* Sn₂In₂Mg₅(001) [No. 12], 6.2 Å thick: PET-MAD-S 1.6 (machine-learned potential) surface energy σ 0.65 J m-2
* palladium phosphide sulfide(001) [No. 198], 8.7 Å thick: LDA (remark: doubtful: it includes the strain energy of another functional's geometry) surface energy σ 0.69 J m-2
* Al₂CuNi₂Ti(010) [No. 38], 6.3 Å thick: EAM (force field) surface energy σ 1.30 J m-2
* TiFe2Rh [F-43m], (110) surface, 6.2 Å film: PET-OMat-S (machine-learned potential) surface energy σ 2.09 J m-2